Calculated properties

| Formula | Space group | System | Functional | Remark | Result |
|---|---|---|---|---|---|
| Ir | Fm-3m | cleavage along a (111) plane doped with Mg at Ir sites, 3.91 Mg atoms/nm² (1 per 4 primitive surface cells), charge-neutral supercell, cleaved between atomic layers 2.22 Å apart | r2SCAN | not checked against measurements | relaxed work of separation (both faces together) 4.87 J/m² |
| Cu | Fm-3m | cleavage along a (111) plane doped with Bi at Cu sites, 2.01 Bi atoms/nm² (1 per 9 primitive surface cells), charge-neutral supercell, cleaved between atomic layers 2.06 Å apart | r2SCAN | not checked against measurements | relaxed work of separation (both faces together) 2.21 J/m² |
| CuBe | Pm-3m | cleavage fracture on (211) planes, cleaved between atomic layers 1.09 Å apart, each surface terminated by both Cu and Be | r2SCAN | not checked against measurements | relaxed work of separation (both faces together, in the 1×1 cell) 4.33 J/m²; rigid work of separation (both faces together, unrelaxed) 4.73 J/m²; peak traction (in rigid separation) 29.1 GPa; opening at the peak traction 0.6 Å; rigid work of separation per broken bond 0.32 eV |